First-principles data

crystal; case; method; remark; result
GaAs; complex formed by antisite As on the Ga sublattice and a Si substitutional on Ga, in the q = +1 charge state; r2SCAN; "such values missed their lab check, which had only other elements; one k-point can split like atoms by about 0.3 eV"; "Ga 2p core-electron binding energy shift ΔCEBE referenced to defect-free bulk (initial-state model, mean of 2 atoms at a distance of 3.5 Å from the defect centre) 0.40 eV; ΔEB(Ga 2p) w.r.t. perfect bulk (initial-state approx., 1 atom, 4.5 Å from defect center) 0.26 eV; initial-state ΔEB(Ga 2p) w.r.t. perfect crystal (avg. of 2 atoms at r = 5.3 Å from defect center, lower-valued of 2 site types at this r) 0.18 eV; gallium 2p initial-state chemical shift in binding energy, referenced to the perfect lattice and averaged over the 3 atoms in the higher-valued of 2 distinct sets lying 5.3 Å from the centre of the defect 0.28 eV; ΔEB(Ga 2p) w.r.t. perfect bulk (initial-state approx., 1 atom, 6.0 Å from defect center) 0.12 eV"
β-Ga2O3; complex formed by a Mg substitutional on Ga and a Sn substitutional on Ga, q = 0, 6-fold coordinated Ga site, host Ga–O bond lengths 1.94–2.07 Å; r2SCAN; such values missed their lab check, which had only other elements; "ΔEB(Ga 2p) w.r.t. perfect bulk (initial-state approx., 1 atom, 2.8 Å from defect center) 0.02 eV; ΔEB(Ga 2p) w.r.t. perfect bulk (initial-state approx., 1 atom, 4.0 Å from defect center) -0.17 eV; ΔEB(Ga 2p) w.r.t. perfect bulk (initial-state approx., 1 atom, 4.5 Å from defect center) -0.26 eV; ΔEB(Ga 2p) w.r.t. perfect bulk (initial-state approx., 1 atom, 4.7 Å from defect center) 0.20 eV"